HSE06 hybrid DFT run on wurtzite MgSe in P63mc, -2.25% uniaxial strain along [11-20], other dimensions held finished: calculated min. direct gap = 3.749 eV, direction-averaged hole mass mh (harmonic mean) = 0.585 m_0, elastic strain energy = 2.851 meV per atom, stress along the uniaxial loading direction (positive for tension) = -1.742 GPa; vs experiment: unstrained MgSe (zinc blende, F-43m): band gap = 4.05 eV (300 K)
DFT-LDA run on Ru9Ni in P-6m2 finished: electronic density of states near the Fermi level (within about 0.2 eV) = 0.916 states/eV per atom
HSE06 hybrid DFT run on Al4NP2Sb in Pmm2, keeping the Ga4NP2Sb lattice finished: calculated Eg = 0.00 eV
PBE0 run on CdGePSb in Pc, P1-ordered, unlike-pair fraction 50% (remark: doubtful: it includes the strain energy of another functional's geometry) finished: energy relative to the I212121 ordering = 13.91 meV per atom
r2SCAN meta-GGA run on Br5K3Na2 in I4/mmm finished: direction-averaged hole mass mh (harmonic mean) = 1.508 m_0
PBEsol+DMFT run on FeMnZn4 in Immm finished: largest screened d-shell local moment in the paramagnetic phase = 3.076 Bohr magnetons, maximum short-time (τ = 0) d-shell moment = 3.284 Bohr magnetons
r2SCAN meta-GGA run on Ca2LaInCu2Se6 in Pm finished: me* = 0.27 m_0
HSE06 hybrid DFT run on As2Cu3K2Rb in R-3m finished: a = 5.888 angstrom, lattice constant c = 20.75 angstrom, theoretical density = 4.031 g cm⁻³, mean distance to the closest neighbouring atom = 2.792 angstrom
HSE06 hybrid DFT run on AuCaGaZn2 in I4mm, keeping the SrAuZn2Ga lattice finished: bulk modulus B = 50 GPa
HSE06 hybrid DFT run on BiCoZr3 in P2_1/m finished: V/N = 21.0 Å³/atom
BEEF-vdW run on C7Si9 in R3m, P = 2 GPa (remark: doubtful) finished: electronic density of states near the Fermi level (within about 0.4 eV) = 0.234 states/eV per atom
DFT (PBEsol) run on FeI3Rb in P6_3/mmc, FM configuration finished: V/N = 35.4 Å³/atom